When Cr substituting for Cu in CdCuF4 (I4/mcm) (1 in 4) is calculated with r²SCAN+rVV10 (remark: doubtful: the moment doesn't fit the electron count, so bands are partly filled on this k-mesh), the total magnetic moment per cell is 6.324 μ_B and the largest single-site spin moment (m_max) is 2.850 μ_B. We ran DFT (PBEsol) on a neutral Ga vacancy in α-Ga2O3 (R-3c) (40-atom cell) and found that its total magnetic moment per cell is 3 μ_B and its largest single-site spin moment (m_max) is 0.255 μ_B. We ran DFT (PBE) on Hf substituting for Ti in TiTaNi4 (F-43m) (1 in 4) (remark: doubtful) and found that its total magnetic moment per cell is 2.429 μ_B. We ran WC on I_Se (site 1 of 3) in a sheet of Sb2Se3 (antimony selenide) (8.33% I-doped) and found that its total magnetic moment per cell is 0.996 μ_B and its largest single-site spin moment (m_max) is 0.543 μ_B. When Pb_In (site 1 of 3) in In7PAs6 (R3, No. 146) (1 of 14 replaced) is calculated with DFT (LDA) (remark: doubtful), the total magnetic moment per cell is 0.012 μ_B and the largest single-site spin moment (m_max) is 0.002 μ_B. When Ge_Al in Al2PSb (P-4m2, No. 115) (1 of 16 replaced) is calculated with DFT (LDA) (remark: doubtful), the total magnetic moment per cell is 0.132 μ_B and the largest single-site spin moment (m_max) is 0.020 μ_B. We ran DFT (LDA) on neutral H_i in Mo2Se3Te (P3m1, No. 156) (24-site supercell) (remark: doubtful) and found that its total magnetic moment per cell is 0.156 μ_B and its largest single-site spin moment (m_max) is 0.043 μ_B. When a neutral Cu interstitial in NbFeSb (F-43m) (24-atom cell) is calculated with DFT (PBEsol) (remark: doubtful), the total magnetic moment per cell is 0.404 μ_B and the largest single-site spin moment (m_max) is 0.085 μ_B. When Sb substituting for Mg in MgSiO3 (C2/m) (25% Sb) is calculated with PBE+D4, the total magnetic moment per cell is 1 μ_B and the largest single-site spin moment (m_max) is 0.888 μ_B. We ran mBJ on Se_N (site 3 of 4) in GeSi2N4 (P21/m, No. 11) (1 of 16 replaced) and found that its total magnetic moment per cell is 1 μ_B and its largest single-site spin moment (m_max) is 0.312 μ_B. When O_H in LaH2F (P6/mmm, No. 191) (6.25% O-doped) is calculated with DFT (PBEsol) (remark: doubtful: the moment doesn't fit the electron count, so bands are partly filled on this k-mesh), the total magnetic moment per cell is 0.556 μ_B and the largest single-site spin moment (m_max) is 0.069 μ_B. We ran PW91 on C_B in BAs (boron arsenide) (I-4m2, No. 119) (6.25% C doping, -0.8% biaxial strain in the (001) plane) (remark: doubtful) and found that its total magnetic moment per cell is 0.000 μ_B and its largest single-site spin moment (m_max) is 0.000 μ_B. We ran DFT (r2SCAN) on a neutral Ag vacancy (site 1 of 2) in Ag2ReTcO8 (I-4) (24-atom cell) and found that its total magnetic moment per cell is 1 μ_B and its largest single-site spin moment (m_max) is 0.225 μ_B. We ran DFT (r2SCAN) on Mo-site vanadium in double perovskite Sr2ZnMoO6 (I4/m, No. 87) (1 of 4 replaced) (remark: doubtful) and found that its total magnetic moment per cell is 1 μ_B. We ran DFT (LDA) on neutral W_S (next to 3 W) in a sheet of W2MoS6 (27-site supercell) and found that its total magnetic moment per cell is 2 μ_B and its largest single-site spin moment (m_max) is 0.904 μ_B. We ran hybrid DFT (HSE06) on Al_Pt (next to 6 Se) in PtSSe (P3m1, No. 156) (1 of 8 replaced) (remark: doubtful) and found that its total magnetic moment per cell is 0.500 μ_B and its largest single-site spin moment (m_max) is 0.054 μ_B. When a neutral Zn vacancy in smithsonite (ZnCO3) (R-3c) (40-atom cell) is calculated with DFT (PBE), the total magnetic moment per cell is 1.908 μ_B and the largest single-site spin moment (m_max) is 0.074 μ_B. When Cr-site vanadium in CrO3 (chromium trioxide) (Ama2, No. 40) (25% V-doped) is calculated with PBE+D3(BJ), the total magnetic moment per cell is 0.999 μ_B and the largest single-site spin moment (m_max) is 0.480 μ_B. When N_O (site 4 of 4) in SrPbTi2O6 (Pmm2, No. 25) (16.7% N-doped) is calculated with DFT (PBE), the total magnetic moment per cell is 1 μ_B and the largest single-site spin moment (m_max) is 0.553 μ_B. We ran DFT (PBE) on neutral V_Hg in HgSnCO (R3m, No. 160) (64-site supercell) (remark: doubtful: the moment doesn't fit the electron count, so bands are partly filled on this k-mesh) and found that its total magnetic moment per cell is 1.16 μ_B and its largest single-site spin moment (m_max) is 0.527 μ_B. We ran DFT (PBE) on neutral V_O in MnO (manganese(II) oxide) (R-3m, No. 166) (28-site supercell) and found that its total magnetic moment per cell is 0.000 μ_B and its largest single-site spin moment (m_max) is 4.038 μ_B. We ran revTPSS on Sn substituting for As in SrAs2O6 (P-31m) (1 in 6) and found that its total magnetic moment per cell is 1 μ_B and its largest single-site spin moment (m_max) is 0.069 μ_B. When B_Si in GeSi2O6 (C2, No. 5) (25% B-doped) is calculated with DFT (PBEsol), the total magnetic moment per cell is 1 μ_B and the largest single-site spin moment (m_max) is 0.182 μ_B. When C_N in willemite-II silicon nitride (6.25% C-doped) is calculated with PBE+D3, the total magnetic moment per cell is 0.999 μ_B and the largest single-site spin moment (m_max) is 0.346 μ_B. We ran DFT (PBEsol) on a neutral Al vacancy in Cu2ScAlO4 (P2/m) (32-atom cell) (remark: doubtful) and found that its total magnetic moment per cell is 0.406 μ_B and its largest single-site spin moment (m_max) is 0.076 μ_B. When Ge_Al (site 1 of 3) in HAl5O8 (P63mc, No. 186) (1 of 10 replaced) is calculated with DFT (r2SCAN), the total magnetic moment per cell is 0.938 μ_B and the largest single-site spin moment (m_max) is 0.176 μ_B. When Cd_Al (site 2 of 3) in Ga5Al3Se8 (P3m1, No. 156) (16.7% Cd-doped) is calculated with optB86b-vdW (remark: doubtful), the total magnetic moment per cell is 0.164 μ_B and the largest single-site spin moment (m_max) is 0.034 μ_B. When Hg_Al in AlVO4 (aluminum vanadate) (I-4m2, No. 119) (1 of 5 replaced) is calculated with DFT (LDA) (remark: doubtful), the total magnetic moment per cell is 0.145 μ_B and the largest single-site spin moment (m_max) is 0.014 μ_B. We ran DFT (PBEsol) on neutral V_Li in LiCl (lithium chloride) (R-3m, No. 166) (32-atom supercell at +1% (111) epitaxial strain) (remark: doubtful) and found that its total magnetic moment per cell is 0.129 μ_B and its largest single-site spin moment (m_max) is 0.008 μ_B. We ran DFT (LDA) on neutral As_i in Al2AsSb (P3m1, No. 156) (48-site supercell) (remark: doubtful) and found that its total magnetic moment per cell is 0.062 μ_B and its largest single-site spin moment (m_max) is 0.021 μ_B. When Sb_Se (site 2 of 4) in Al2Se3 (aluminum selenide) (R3, No. 146) (1 of 24 replaced) is calculated with RPBE, the total magnetic moment per cell is 0.997 μ_B and the largest single-site spin moment (m_max) is 0.053 μ_B. When Ti_Sb (site 2 of 3) in a sheet of BiSb3Se2Te4 (1 of 6 replaced) is calculated with DFT (PBE) (remark: doubtful: the moment doesn't fit the electron count, so bands are partly filled on this k-mesh), the total magnetic moment per cell is 0.778 μ_B and the largest single-site spin moment (m_max) is 0.540 μ_B.